diamond-cubic Ge (Fd-3m), Co on Ge's site, at the measured lattice, charge -2, spin 3/2, about Td symmetry, nucleus: Ge with 4 Ge at 2.44 to 2.45 Å, 6.18 Å from the atom with the most spin, mean of 12 alike; HSE (remark: the isotropic part lacks core polarization); smallest-magnitude principal value of the ⁷³Ge hyperfine tensor: -2.66 MHz; germanium-73 hyperfine tensor eigenvalue with the middle absolute value: -2.70 MHz; ⁷³Ge A-tensor eigenvalue of largest magnitude: -3.20 MHz